Computed values

formula	system	theory	remark	result
amorphous GaZnO_x (Ga/Zn = 5/1)	Ga atom (bonded to 4 O at 1.82 to 1.88 Å) (the lower in coupling of 2 such), melt-quench model no. 3, without defects	LAK on r2SCAN geometries	such values missed their lab check; a learned potential made the glass	⁷¹Ga quadrupole coupling constant (C_Q) -20.5 MHz
amorphous InGaO_x (In/Ga = 1/5)	Ga atom (bonded to 4 O at 1.82 to 1.90 Å) (the higher in coupling of 2 such), melt-quench model no. 7, without defects	r2SCAN with semicore states	such values missed their lab check; a learned potential made the glass	⁷¹Ga quadrupole coupling constant (C_Q) 25.0 MHz
amorphous phase of In-Ga-Zn-O with 1:4:1 cation stoichiometry	Ga atom (with a share of the trapped electrons; neighbours O at 1.96, 2.01 and 2.03 Å; nearest metal Ga at 3.11 Å; 1.55 Å from the defect) at an O vacancy (charge 0; the missing O was bonded to 1 In and 3 Ga; nearest metals Ga at 1.5 Å, Ga at 2.0 Å, Ga at 2.4 Å, In at 2.5 Å and Ga at 3.2 Å)	LAK on r2SCAN geometries	such values missed their lab check; a learned potential made the glass	⁷¹Ga quadrupole coupling constant (C_Q) -29.9 MHz; η (EFG) 0.54
am-Ga2O3	Ga atom (bonded to 5 O; 3.08 Å from the defect) at an O vacancy (charge +2; the missing O was bonded to 3 Ga; nearest metals Ga at 1.7 Å, Ga at 2.1 Å, Ga at 2.8 Å, Ga at 3.1 Å and Ga at 3.6 Å)	HSE06 on r2SCAN geometries	such values missed their lab check; a learned potential made the glass; includes a lasting rearrangement of the glass	⁷¹Ga quadrupole coupling constant (C_Q) 23.6 MHz
amorphous Ga-Zn oxide (Ga:Zn = 1:1)	Ga atom (bonded to 4 O; 3.25 Å from the defect) at an O vacancy (charge 0; the missing O was bonded to 2 Ga and 1 Zn; nearest metals Ga at 1.2 Å, Ga at 1.6 Å, Zn at 2.1 Å, Zn at 2.8 Å and Ga at 3.2 Å)	HSE06 on r2SCAN geometries	such values missed their lab check; a learned potential made the glass	⁷¹Ga quadrupole coupling constant (C_Q) 16.1 MHz
amorphous Ga-Zn oxide (Ga:Zn = 2:1)	Ga atom (bonded to 4 O at 1.81 to 1.94 Å), defect-free, quenched sample 3	r2SCAN with semicore states	such values missed their lab check; a learned potential made the glass	⁷¹Ga quadrupole coupling constant (C_Q) 17.2 MHz
amorphous InGaO_x (In/Ga = 1/2)	Ga atom (bonded to 5 O; 3.34 Å from the defect) at an O vacancy holding one H (charge -1; as H on metal; the missing O was bonded to 2 In and 1 Ga; nearest metals Ga at 1.6 Å, In at 2.4 Å, In at 2.5 Å, Ga at 3.2 Å and Ga at 3.4 Å)	LAK on r2SCAN geometries	such values missed their lab check; a learned potential made the glass; metals trap two of the electrons, and in HSE06 such forms are almost never as stable as charge +1; includes a lasting rearrangement of the glass	⁷¹Ga quadrupole coupling constant (C_Q) 20.2 MHz